First-principles data

Formula & Space group & System & Theory & Remark & Formation energy [eV/atom] & expt. \\
\hline
HfS₂Se₂Ti & #10 & ultrathin sheet, 1L nanosheet & LDA & doubtful: it includes the strain energy of another functional's geometry & -1.32 & - \\
VMnSi4 & C2/m & - & MACE-MPA-0 (machine-learned potential) & - & -0.41 & - \\
AlGa₄InN₆ & #156 & - & PET-OMat-S (machine-learned potential) & - & -0.53 & - \\
ZrB12 & Fm-3m & - & LDA & doubtful: it includes the strain energy of another functional's geometry & -0.23 & - \\
CdO₄Sn₃ & #38 & - & PBE+D3(BJ) & - & -1.22 & - \\
Ba3Al2Si2 & Immm & - & PET-OMAD-S (machine-learned potential) & - & -0.37 & - \\
Bi₂Fe₁₂PbSn & #187 & - & PET-OMat-S (machine-learned potential) & - & 0.26 & - \\
BrClTl₂ & #166 & - & PBE & doubtful: it includes the strain energy of another functional's geometry & -0.97 & - \\
SSe₇ & #139 & - & r2SCAN+rVV10 & doubtful: it includes the strain energy of another functional's geometry & 0.26 & - \\
cristobalite-type GeO₂ & #92 & - & PBEsol & - & -1.70 & GeO2 (hexagonal, P3121): formation enthalpy = -551 kJ/mol, or -1.904 eV/atom (298 K) \\
N₄Nb₃Ta & #44 & - & PBEsol & - & -1.31 & - \\
Bi₂S₃Sb₂Te₃ & #8 & - & LDA & doubtful: it includes the strain energy of another functional's geometry & -0.24 & - \\